monoclinic hafnium oxide, hafnium-site tungsten, total magnetic moment 2 μB for q = -2 and 1 μB for q = -3, metastable configuration at q = -3
functional: HSE06
remark: one charge is never the lowest (negative U); the same atoms are lower as another defect; one charge would lose its carrier to a band; the host also self-traps holes; such values missed their lab check
free-to-bound emission linewidth at 0 K (hole capture in charge state -3): 0.48 eV

IGZO (#10), vacant indium site, cations ordered, In site, first shell of 6 O with mean distance 2.19 Å, m_tot = 1 μB at q = 0 and 2 μB at q = -1, metastable (not lowest-energy) state at q = 0
functional: HISS
remark: may be a broken-symmetry spin state; one charge is never the lowest (negative U); such values missed their lab check
spectral width of the emission at T = 0 K (e⁻ capture, initial q = 0): 0.53 eV